Calculated properties

Ga$_{5}$H$_{9}$ [I4mm], at p = 1 GPa | GW (G0W0@PBEsol) | calculated E$_{g}$^dir 3.875 eV | median photon energy hν for optical transitions 6.814 eV
Au$_{3}$V [Pm$\bar{3}$m] | LDA | density of states within about 0.2 eV of the Fermi energy 0.940 states/eV per atom | mean magnitude of the group velocity on the Fermi surface 2.791 10⁵ m/s | spin polarisation near the Fermi level 39.64 % | C11 194.8 GPa | C12 171.8 GPa | C44 43.35 GPa
CoMoRu$_{6}$ [Cmm2], +1.6% axial strain in the [010] direction | r2SCAN | largest Ru–ligand distance in the first coordination shell 2.769 angstrom | average lateral strain -0.393 %
C8H10ClN3O [P-1] | r2SCAN+D3(BJ) | lowest zone-centre optic mode frequency (negative when imaginary) 45.88 1/cm